{"formula": "monoclinic HfZrO₄", "sg": "C2/m, #12", "case": "(010) biaxial strain, ε = -1%", "xc": "PBE", "electron band mass [m₀]": 0.85}
{"formula": "rhombohedral Be₃ZnS₂Se₂", "sg": "R3m, #160", "xc": "PBEsol", "electron band mass [m₀]": 0.37}